First-principles data

Q: What does ωB97M-V//ωB97X-D3(BJ) give for gaseous HfMe(OMe) (name: methoxo(methyl)hafnium)?
A: The Hf 6s share of the orbital emptied by vertical ionization is 58 %, the Hf 5d share of the orbital emptied by vertical ionization is 31 %, the share of the orbital emptied by vertical ionization that lies outside the free atoms' occupied shells is 5 % and the root-mean-square radius of the orbital emptied by vertical ionization is 1.9 Å.

Task: estimate the ωB97M-V//ωB97X-D3(BJ) result for gaseous HfEtCl (name: chloro(ethyl)hafnium) (remark: the spin-orbit correction may lower a closed shell slightly too much).
Answer: Hf 6s share of the orbital emptied by vertical ionization 55 %, Hf 5d share of the orbital emptied by vertical ionization 36 %, share of the orbital emptied by vertical ionization that lies outside the free atoms' occupied shells 5 % and root-mean-square radius of the orbital emptied by vertical ionization 1.8 Å